{"compound": "amorphous InGaZnO4 of low density (5.53 g/cm³)", "system": "O atom (bonded to 3 Ga; 2.46 Å from the defect) at an O vacancy (charge 0; the missing O was bonded to 2 Ga and 2 Zn; nearest metals Ga at 1.2 Å, Zn at 1.8 Å, Zn at 1.9 Å, Ga at 2.6 Å and Ga at 2.9 Å)", "method": "DFT-r2SCAN", "remark": "not checked against measurements; a learned potential made the glass; with the core hole its sign may differ", "initial-state O 1s binding-energy shift (relative to its element's mean in the defect-free film) [eV]": 0.68, "initial-state O 1s binding-energy shift (relative to the same atom without the defect) [eV]": 0.19}